Simulation summary

We ran ωB97M-V/SMD//B3LYP-D4 on aqueous hydrolysis of the silicon–nitrogen bond by H2O in silicon nitride modeled as the Si(NHSiH3)(NH2)2-NHSiH3 cluster (associative reaction in pure water with 3 more waters included explicitly) (remark: this method missed its lab check) and found that its ΔG(separated reactants → product complex) at 25 °C is -33.4 kJ mol⁻¹.
When AlHMe2 adsorbed on bare Ru(0001) (coverage 0.99 per nm², intact) is calculated with r²SCAN+rVV10 (remark: at best metastable, as a reacted form is lower in r2SCAN+rVV10), the length of the shortest adsorbate-to-surface C-Ru bond is 2.59 Å, the length of the shortest adsorbate-to-surface Al-Ru bond is 2.47 Å, the length of the shortest adsorbate-to-surface H-Ru bond is 1.71 Å, the largest adsorption-induced change in Al-H bond length is 0.236 Å, the largest adsorption-induced change in Al-C bond length is 0.044 Å and the largest adsorption-induced change in C-H bond length is 0.019 Å.
When the reaction O-H* + MoOCl4 → O-MoCl4(OH)* on OH-terminated 4H-SiC(0001) (one OH per surface Si atom) (10 Pa gas pressure, 0.98 nm² cell) is calculated with transition-state theory on r²SCAN+rVV10 (remark: this method missed its lab check on sticking probabilities; a lower path may exist; an electron probably moves on adsorption; on the hexagonally stacked one of this polytype's two terraces; with estimated vibrations), the log10 of the pre-exponential factor for the reaction from the adsorbed state in s⁻¹ at 250 °C is 11.2 and the log k (base 10, k in s⁻¹) for the surface reaction from the adsorbed state at 250 °C is -0.5.
We ran HSE06 on a Mo interstitial in diamond (carbon) (remark: a lower state may be missing; not converged with the cell's size; less sure for a partly filled d or f shell; the host's gap may be too narrow; this method missed its lab check) and found that its (+/0) charge transition level above the VBM is 0.81 eV, its (+/0) charge transition level below the CBM is 4.48 eV, its (0/-) charge transition level above the VBM is 4.90 eV and its (0/-) charge transition level below the CBM is 0.40 eV.
We ran ωB97M-V/SMD//B3LYP-D4 on the intermediate in the aqueous cleavage of the Si-N bond of Si(CH3)3-NHSiH3 (a cluster model of SiCN) by OH⁻ (3 further explicit waters, etchant at 1 mol/L, associative path; at this point: adduct) and found that its Wiberg bond index of the Si–N bond to the leaving group is 0.54, its net atomic charge of the silicon centre from intrinsic atomic orbitals is 1.46 e, its net atomic charge of the leaving N from IAO population analysis is -1.15 e and its Si–O Wiberg index for the newly created bond is 0.35.
When Ca-doped polar orthorhombic HfO2 (Pca2₁) with Ca on 3.12% of cation sites and charge-compensating vacancies on 1.56% of O sites (stress-free, single Hf31CaO63 special quasirandom structure, collective polarization reversal through the nonpolar tetragonal intermediate) is calculated with r2SCAN (remark: the same calculation in r2SCAN+rVV10 missed its lab check; real films switch at far lower fields), the theoretical intrinsic coercivity from the steepest slope of the polarization-reversal path, forward is 19.2 MV/cm and the backward-switching intrinsic E_c, from the steepest gradient of the energy–polarization path is 13.5 MV/cm.
We ran DD-RSH-CAM on Hf on Zn's site in zinc-blende ZnSe [F-43m] and found that its most positive thermodynamically stable charge state is 2 e and its lowest stable charge state is 0.00 e.
When MoOCl4 adsorbed on a full inhibitor layer of (dimethylamino)trimethylsilane (bound by SiMe3(NMe2) + H* → SiC3H9* + C2H7N; 2.8 per nm²) on amorphous SiO2 with 4.1×10¹⁴ OH/cm² (supercell area of 1.45 nm²) is calculated with r²SCAN+rVV10 (remark: not checked against measurements; one patch of a glass that a learned potential made; the slab has a lower form), the molecular ΔE_ads (negative for binding) is -0.50 eV.
When (3-aminopropyl)triethoxysilane adsorbed on amorphous Si3N4 surface with 4.3 NH2 nm⁻² and 4.3 NH nm⁻² (supercell area of 1.16 nm²) is calculated with rev-vdW-DF2//r²SCAN+rVV10 (remark: not checked against measurements; crowded by its periodic images; one patch of a glass that a learned potential made; the slab has a lower form), the molecular ΔE_ads (negative for binding) is -1.25 eV.
We ran HSE06+rVV10 on r²SCAN+rVV10 geometries on lone magnesium adatom on suspended monolayer 1H-WSe2 with one W and three of its coordinating Se atoms missing, cut from the upper surface (remark: not checked against measurements; leaving the opening costs more) and found that its activation energy for passing through the sheet from above, starting from the landing site is 0.40 eV and its activation energy for passing through the sheet from below, starting from the landing site is 0.08 eV.
We ran LAK + Landauer transport on the bcc Mo Σ3 (111)[1-10] symmetric tilt GB with P at the boundary (interstitial segregant, 1.45 atoms/nm² of boundary) (remark: the same calculation in r2SCAN missed its lab check on pure metals' clean boundaries; may not be converged) and found that its RA_doped − RA_clean is 0.057 fΩ m², its Sharvin-corrected specific resistance is 0.864 fΩ m², its mean electron reflectance is 50.1 % and its G/A (Landauer) is 0.5794 ×10¹⁵ S/m².
When a surface Al atom (bonded to 6 Ni and 3 Al, and to C of the adsorbate; 0.1 Å below the adsorbate-free surface's top heavy atom) beside reacted hexafluorobutadiene (split into 2 × F (on Al) and C4F4 (on Al and Ni)) on clean (110) surface of NiAl (at a coverage of 1.08/nm²) is calculated with RPBE ΔSCF on r²SCAN+rVV10 geometries (remark: its lab check passed, but had no case like this; other products may be lower), the Al 2p3/2 CLS relative to the substrate component is 0.25 eV.
When the electron-induced heterolytic cleavage RhBr(CO)3 → Rh(CO)3⁺ + Br⁻ in the gas phase is calculated with CCSD(T)//ωB97X-D3(BJ) (remark: not checked against measurements), the thermodynamic threshold (T = 0 K) is 7.41 eV.
When a dangling bond on an N atom bonded to three Ga, near the Al2SiO5–GaN(0001) interface (1.0 Å into the GaN from interface 2, the N face, (000-1), of GaN against Al2SiO5, total charge 0, reaction: N• + H2 → N-H + H) is calculated with LC-ωPBE + transition-state theory with a kT/h prefactor (remark: one path at one site in one model; not checked against measurements), the log₁₀ of the forward reaction rate (s⁻¹) including zero-point energy at 125 °C is 9.4, the log₁₀ of the forward reaction rate (s⁻¹) including zero-point energy at 400 °C is 11.1, the log10(k_rev/s⁻¹) with zero-point energy correction at 125 °C is 2.8 and the log10(k_rev/s⁻¹) with zero-point energy correction at 400 °C is 7.1.
When an O atom (bonded to 1 Ga and 2 Zn at 1.80 to 1.96 Å) in amorphous Ga-Zn oxide (Ga:Zn = 1:2) (defect-free, quenched sample 1) is calculated with r2SCAN (remark: such values missed their lab check; a learned potential made the glass), the ¹⁷O quadrupole coupling constant (C_Q) is 4.54 MHz and the electric field gradient asymmetry parameter is 0.60.
We ran RPBE at r²SCAN's lattice on a Cl dopant on an O site next to a H interstitial in monoclinic zirconium dioxide (charge +2, at a 3-fold site of O, C1 symmetry, local vibrational mode: the highest of 2, mainly a stretch of O-H) and found that its harmonic frequency is 3491 cm⁻¹.
When H penetration into Cu(111) (H at 2.0 at./nm², from its strongest binding site up to 2.15 Å under the surface to its strongest 2.15 to 4.3 Å under it, uncorrected for tunneling) is calculated with rev-vdW-DF2 + harmonic transition-state theory, the log₁₀[k(200 °C)/s⁻¹] is 8.7, the log₁₀[k(300 °C)/s⁻¹] is 9.4 and the log₁₀[k(400 °C)/s⁻¹] is 9.9.
We ran PBEsol on r²SCAN geometries on 1/2[1-10](111) slip in gallium antimonide (GaSb) [F-43m, no. 216] (shuffle set, 3% tensile strain normal to the slip plane, including work against the constant normal stress) (remark: not checked against measurements) and found that its unstable stacking fault energy γ_usf with in-plane relaxation also allowed is 792 mJ/m².
When interstitial Fe in monoclinic HfO2 [P21/c] (charge 0, spin 1, about C1 symmetry, nucleus: Hf with 7 O at 2.09 to 2.25 Å and 1 Fe at 2.62 Å, 2.62 Å from the atom with the most spin) is calculated with PBEsol on HSE06 geometries, the ∫(ρ↑ − ρ↓) dV over the atom's Voronoi cell is -0.060 electrons.
When oxygen vacancy (V_O) in amorphous InGaZnO4 quenched at 3 K/ps (realization no. 3 of the 168-atom cell) is calculated with HSE06 + transition-state theory with r²SCAN prefactors (remark: a learned potential made the glass; not checked against measurements), the activation energy of the defect's diffusivity at charge +2, 100 to 400 °C is 1.31 eV and the log10 D_0 (cm²/s), q = +2, 100–400 °C is -1.2.
We ran LDA on r²SCAN+rVV10 geometries on the 4-cation-layer free-standing (10-10) slab of hexagonal wurtzite ZnO (P63mc) (pristine surface) (remark: not checked against measurements) and found that its surface energy γ (mean of both faces) is 1.1 J m-2, its E − E_bulk(wurtzite, P63mc) is 296.1 meV per cation and its magnitude of the vacuum-level step across the film is 0.01 eV.
We ran ωB97X-D3(BJ) on the SiHF3···Al(CH3)2F product complex formed by gas-phase ligand exchange between SiF4 and AlH(CH3)2 (total electron spin 0) and found that its scissile Si–F bond distance is 2.32 Å, its Si–F Mayer BO (bond cleaved in the reaction) is 0.21, its scissile Al–H bond distance is 3.53 Å, its Al–H Mayer BO (bond cleaved in the reaction) is 0.00, its r_Si–H (bond formed during the reaction) is 1.45 Å and its Si–H Mayer BO (bond made in the reaction) is 0.97.
We ran ωB97M-V//ωB97X-D3(BJ) on the gas-phase dissociation Si(vinyl)Cl3 → SiCl3 + C2H3 (remark: not checked against measurements) and found that its bond dissociation energy at 0 K is 4.35 eV.
When an Ir dopant on an Al site in α-aluminum oxide [R-3c, no. 167] is calculated with HSE06 (remark: this charge state isn't settled), the nearest-neighbour Ir–O distance, charge state +3 is 1.87 Å, the displacement of Ir from the lattice site in charge state +3 is 0.09 Å, the nearest-neighbour Ir–O distance, charge state +2 is 1.87 Å, the displacement of Ir from the lattice site in charge state +2 is 0.08 Å, the nearest-neighbour Ir–O distance, charge state +1 is 1.96 Å and the displacement of Ir from the lattice site in charge state +1 is 0.07 Å.